Formula & Symmetry & Case & Method & Remark & Axial component (A_∥ − A_iso)/2 of the ¹⁹⁵Pt hyperfine tensor [MHz] \\
\hline
rutile TiO2 & P42/mnm & Pt on Ti's site, charge -1, spin 1/2, about D2h symmetry, nucleus: Pt with 6 O at 2.02 to 2.08 Å, part of the defect and with the most spin & PBEsol on HSE06 geometries & transition-metal guests' couplings missed their lab check; the orbital term is left out, and may be large & 143 \\
silicon-I & - & (Te_{Si}–Pt_{Si}) defect complex, charge +1, spin 1/2, about Cs symmetry, nucleus: Pt with 3 Si at 2.32 to 2.33 Å and 1 Te at 2.59 Å, part of the defect and with the most spin & r2SCAN on HSE06 geometries & transition-metal guests' couplings missed their lab check; the orbital term is left out, and may be large; in a test radical the isotropic part was over 25% off the all-electron value & 273 \\
α-aluminum oxide & - & point defect Pt_{Al}, charge -1, spin 1, about C3 symmetry, nucleus: Pt with 6 O at 2.09 to 2.22 Å, part of the defect and with the most spin & PBEsol on HSE06 geometries & transition-metal guests' couplings missed their lab check; the orbital term is left out, and may be large & -23.5 \\